Q: What does RPBE//r2SCAN+rVV10 give for a neutral Te atom on Ge's site in clean Ge(111)-2×2 with adatoms (1.66 nm² cell) (remark: r2SCAN+rVV10 missed its lab check; includes a rearrangement of the surface)?
A: The E_seg(L6→adatom), negative for favourable segregation is -2.28 eV, the E_seg, 6th atomic layer → surface-layer site below an adatom, negative if favorable is -1.92 eV, the ΔE_seg(6→1, 3-fold site), negative = favourable is -2.01 eV, the segregation energy from the 6th to the 2nd atomic layer, negative if favorable is -1.38 eV and the ΔE_seg(L6→L3), negative for favourable segregation is -0.75 eV.